{"compound": "CsTe₄TlY₂", "space_group": "P6̄m2", "method": "SG4", "formation energy [eV/atom]": -1.17}
{"compound": "AsCuSr", "space_group": "P4/nmm", "method": "r2SCAN meta-GGA", "formation energy [eV/atom]": -0.81}
{"compound": "ordered In₀.₆Al₀.₄P₀.₆As₀.₄", "space_group": "Cm", "method": "vdW-DF3-opt2", "remark": "doubtful: it includes the strain energy of another functional's geometry", "formation energy [eV/atom]": -0.35}
{"compound": "ordered PuIn₀.₅Ga₀.₅", "space_group": "P4/mmm", "method": "PET-OMat-S (machine-learned potential)", "formation energy [eV/atom]": -0.32}
{"compound": "AgCo", "space_group": "P2₁/m", "method": "DFT (PBEsol)", "formation energy [eV/atom]": 0.40}
{"compound": "Ag₂Hg₇", "space_group": "P3̄1m", "method": "PBEsol+D3(BJ)", "remark": "doubtful: it includes the strain energy of another functional's geometry", "formation energy [eV/atom]": 0.09}
{"compound": "BaGe₂", "space_group": "P6/mmm", "method": "DFT (PBEsol)", "formation energy [eV/atom]": -0.52}
{"compound": "AlGa₂NiRu₂Ti₃", "space_group": "Amm2", "method": "r2SCAN meta-GGA", "formation energy [eV/atom]": -0.62}
{"compound": "Ni3C", "space_group": "P6322", "measured": "Ni3C (R-3c): formation enthalpy = 9.2 kcal/mol (298 K)", "method": "DFT (PBEsol)", "formation energy [eV/atom]": 0.01}
{"compound": "AlGa₆PSb₆", "space_group": "Imm2", "method": "HSE06 hybrid DFT", "formation energy [eV/atom]": -0.28}
{"compound": "Al₂Cu₂Te₆Zn", "space_group": "P1", "method": "HSE06 hybrid DFT", "remark": "doubtful: it includes the strain energy of another functional's geometry", "formation energy [eV/atom]": -0.35}
{"compound": "CuRuZn₂", "space_group": "R3̄m", "method": "PET-OMAD-S (machine-learned potential)", "formation energy [eV/atom]": 0.00}